- Ni3Pt4Co [#139]: GGA-PBEsol volume 12.9 Å³/atom
- Co4WNb5 [#123]: r²SCAN volume 14.6 Å³/atom
- Zn4ScZr [#186]: r²SCAN calculated energy gap 0.00 eV
- CrCdKBr6 [#149]: HSE largest local spin magnetic moment μ_spin 3.021 μB
- rutile molybdenum(IV) oxide: HSE calculated energy gap 0.00 eV
- HfSrBaS4 [#65], under biaxial strain of +0.5% in the (001) plane: GGA-PBEsol strain energy per atom 0.427 meV atom⁻¹, average in-plane stress (tensile positive) 0.525 GPa
- Al2MgGeO6 [#164]: HSE06+D3(BJ) calculated minimum direct band gap 1.575 eV, median optical transition energy 12.76 eV
- Cu2ZnGeTe4 [Ama2], -0.75% uniaxial strain along [010]: PET-MAD-S 1.6 (machine-learned potential) volume 27.2 Å³/atom
- Br [I4/m]: HSE06+D3 ρ 3.258 g/cm³, mean nearest-neighbor separation 2.328 Å, length of lattice vector a 12.38 Å, c-axis lattice parameter 4.249 Å, mean first-shell distance at the Br site 2.328 Å; vs measured: Br2 (orthorhombic, Cmce): density = 4.2 g/cm³ (0 K)
- MnCrSc2CSi2 [#8], Cm atomic arrangement with 33% mixed pairs: MACE-MPA-0 (machine-learned potential) bulk modulus 125 GPa
- IrCoTa [#194]: GGA-PBEsol volume 13.6 Å³/atom
- hafnium(IV) selenide (HfSe2) [#205]: MS2 (remark: doubtful: it includes the strain energy of another functional's geometry) E_f -1.06 eV/atom